| Compound | Case | Method | Remark | Dissociation energy at 0 K [eV] |
|---|---|---|---|---|
| gas-phase dissociation Cu(acac)(CO)⁺ → Cu(acac) + CO⁺ | acac: acetylacetonato | ωB97M-V//ωB97X-D3(BJ) | not checked against measurements | 7.76 |
| gas-phase dissociation CH2=CMeCOOMe⁺ → CH3OC(O)CCH2⁺ (rearranged) + CH3 | parent molecule: methyl methacrylate | ωB97M-V//ωB97X-D3(BJ) | not checked against measurements | 3.00 |
| gas-phase dissociation AlMeF2⁻ → AlMeF + F⁻ | - | ωB97M-V//ωB97X-D3(BJ) | not checked against measurements | 3.78 |
| the gas-phase dissociation PCl2Br⁺ → PCl2⁺ + Br | - | ωB97M-V//ωB97X-D3(BJ) | not checked against measurements | 1.44 |
| gas-phase dissociation SiCl2(C2H4)⁻ (rearranged) → SiCl2⁻ + C2H4 | - | ωB97M-V//ωB97X-D3(BJ) | not checked against measurements | 0.47 |
| gas-phase dissociation Sb(iPr)Cl2⁻ → Sb(iPr)Cl + Cl⁻ | - | ωB97M-V//ωB97X-D3(BJ) | not checked against measurements | 1.47 |
| gas-phase dissociation ZnMe(NiPr2)⁺ → ZnMe⁺ + NiPr2 | - | ωB97M-V//ωB97X-D3(BJ) | not checked against measurements | 3.31 |
| gas-phase dissociation GeMe3(SMe)⁺ → GeMe3⁺ + SMe | - | ωB97M-V//ωB97X-D3(BJ) | not checked against measurements | 1.44 |
| Mn(CO)5⁺ formation from gaseous MnH(CO)5⁺ by neutral loss of H | - | ωB97M-V//ωB97X-D3(BJ) | not checked against measurements; far from the other functionals; the double hybrid and the other functionals disagree | 1.81 |
| removal of one neutral fluorine atom from gaseous HfHF2⁻ to leave HfHF⁻ | - | ωB97M-V//ωB97X-D3(BJ) | not checked against measurements | 7.15 |
| removal of one neutral chlorine atom from gaseous PCl3⁻ to leave PCl2⁻ | - | ωB97M-V//ωB97X-D3(BJ) | not checked against measurements | 2.94 |
| gas-phase dissociation PhCF3⁺ → C7H5F2 (SMILES F[C](F)c1ccccc1) + F⁺ | parent molecule: trifluoromethylbenzene | ωB97M-V//ωB97X-D3(BJ) | not checked against measurements | 13.00 |